Within PET-OMat-S (machine-learned potential), NbIrLi (P-62m) is found to have an elastic constant C44 of 32.46 GPa, a Poisson's ratio (Hill average) of 0.375, a longitudinal speed of sound in a polycrystal of 4.572 km/s, a transverse speed of sound in a polycrystal of 2.043 km/s and an elastic Debye temperature of 278.0 K.